* RbY(TeO3)2 in Pnma, No. 62: r²SCAN energy separation between the two highest valence bands 0.22 eV
* LiTlY2S4 in Cmcm, No. 63: r²SCAN energy separation between the two highest valence bands 0.04 eV
* C10H12N2O10Zn2 in P21/c, No. 14: r²SCAN+rVV10 energy separation between the two highest valence bands 0.00 eV
* Ac2P3N7 in C2/c: r²SCAN energy separation between the two highest valence bands 0.00 eV
* Li3Mg2NbO6 in Fddd: r²SCAN energy separation between the two highest valence bands 0.00 eV
* BaPdF5 in P-1, No. 2: r²SCAN energy separation between the two highest valence bands 0.12 eV
* Rb2AuBrF8 in Immm: r²SCAN energy separation between the two highest valence bands 0.54 eV
* SbTeAt in P3m1, No. 156: r²SCAN+rVV10 energy separation between the two highest valence bands 0.85 eV
* Sr2MgH6 in P-3m1: r²SCAN energy separation between the two highest valence bands 0.29 eV
* KCaNb2O6F in Imma: r²SCAN energy separation between the two highest valence bands 0.00 eV
* La2(SeO4)3 in C2/c: r²SCAN energy separation between the two highest valence bands 0.00 eV
* Sr3WO5Cl2 in Cmcm, No. 63: r²SCAN energy separation between the two highest valence bands 0.13 eV